DFT results

We ran r²SCAN on orthorhombic TaTi₂VO₈ (space group Pmmm) (keeping the TaTi₂NbO₈ lattice) and found that its electronic DOS in a window of about ±0.4 eV centered on the Fermi energy is 0.318 states/eV per atom, its spin polarisation near the Fermi level is 70.71 % and its maximum site-projected spin moment is 1.632 μB.